HSE06 ΔSCF on r²SCAN+rVV10 geometries predicts that a C atom (in C7H11HfO2; bonded to H, 2 C and Hf; one of 4 alike) of the adsorbed product of the step O-Hf(MeCp)2(OMe)* + H2O → O-Hf(MeCp)(OH)(OMe)* + MeCpH (earlier: Hf(MeCp)2Me(OMe) binds at O-H and loses Me as CH4) on α-cristobalite SiO2(101) with 4.9 single silanols per nm² (coverage 0.61 per nm²) (remark: not checked against measurements; the product may have lower forms) has a core-level C 1s binding-energy shift (relative to C bonded to H, 2 C and Hf in gaseous Hf(MeCp)2Me(OMe), a mean over 4 such atoms) of 0.68 eV.